Simulation summary

Fe5CoPd2Pt2 (Pmm2); r2SCAN+rVV10 (remark: doubtful: it includes the strain energy of another functional's geometry); energy of mixing from Fe5CoPt4 and Fe5CoPd4 in the Pmmm structure -4.030 meV/atom